Task: estimate the r2SCAN result for Cu2NiO3 (space group I4/mmm).
Answer: formation enthalpy -0.77 eV/atom

Task: estimate the r2SCAN result for Bi$_3$Mg$_4$Rb (space group P4/mmm).
Answer: formation enthalpy -0.48 eV/atom